Task: estimate the WC result for GaSiO₃ (11-20) (space group P-31m) (4.7 Å thick) (remark: doubtful: it includes the strain energy of another functional's geometry).
Answer: γ_surf 1.19 J m-2

Q: What does r²SCAN give for Ba3SiO (space group I4/mcm)?
A: The V/N is 30.8 Å^3/atom.

Q: What does DFT-LDA give for YSc₂S₃ (11-20) (space group P-3m1) (7.4 Å thick) (remark: doubtful: it includes the strain energy of another functional's geometry)?
A: The γ_surf is 1.32 J m-2.

Task: estimate the GGA-PBEsol result for the (100) surface of HfRuPtSi2 (space group I-4m2) (7.9 Å film).
Answer: near-Fermi-level density of states (DOS, window half-width ≈ 0.2 eV) 0.665 states/eV per atom

Task: estimate the r²SCAN result for a neutral zinc-on-magnesium antisite defect (Zn_Mg) (4-fold site) in Mg₃ZnSn₂O₈ (space group Imm2) (supercell size: 28 atoms, reference: pure elements).
Answer: ΔEf 2.60 eV

Q: What does rMS-RPBEl give for LiZrRhPb (space group F-43m) (remark: doubtful)?
A: The hole effective mass mh* harmonically averaged over directions is 0.886 m_e.

Task: estimate the GGA-PBEsol result for silicon at the arsenic position (Si_As) (site 1 of 2) in Al₃PAsSb (space group P3m1) (substituted fraction x = 1/8).
Answer: substitution energy 1.50 eV

Task: estimate the TASK result for Li₄IrO₄ (101) (space group I4/m) (9.8 Å thick) (remark: not the ground state).
Answer: net magnetization 0.33 Bohr magnetons per atom